DFT results

r²SCAN gives Cs3IO5 (Cmcm) a calculated least direct gap with spin-orbit coupling of 2.81 eV.
r2SCAN+rVV10 gives CeBa₃Te₇ (Imm2, no. 44) a calculated least direct gap with spin-orbit coupling of 0.44 eV.
r2SCAN+rVV10 gives Tl₂K₃CsCl₆ (C2/m, no. 12) a calculated least direct gap with spin-orbit coupling of 4.17 eV.
r²SCAN predicts that type-I clathrate Sn (Pm-3n) has a calculated least direct gap with spin-orbit coupling of 1.03 eV. Measurements on Sn (α, Fd-3m) find a band gap of 0.0 eV (300 K).
r²SCAN gives K2SnF8 (C2/m) a calculated least direct gap with spin-orbit coupling of 4.02 eV.
r2SCAN+rVV10 gives Au₂ZnBr₄ (I-42m, no. 121) a calculated least direct gap with spin-orbit coupling of 0.85 eV.
r2SCAN+rVV10 gives C₅H₄INO (Pna2₁, no. 33) a calculated least direct gap with spin-orbit coupling of 3.50 eV.
r2SCAN+rVV10 gives Sn₂InI₅ (I4/mcm, no. 140) a calculated least direct gap with spin-orbit coupling of 1.49 eV.
r²SCAN predicts that Ir₂Cs₃H₉ (P6₃/mmc, no. 194) has a calculated least direct gap with spin-orbit coupling of 2.57 eV.
r2SCAN+rVV10 predicts that SnCeLi₂Br₈ (P-1, no. 2) has a calculated least direct gap with spin-orbit coupling of 0.38 eV.
r²SCAN gives Ca₂Pb₃As₃O₁₂Cl (P6₃/m, no. 176) a calculated least direct gap with spin-orbit coupling of 3.72 eV.
r2SCAN+rVV10 gives LiNaCs₂Te₂ (P-4m2, no. 115) a calculated least direct gap with spin-orbit coupling of 2.55 eV.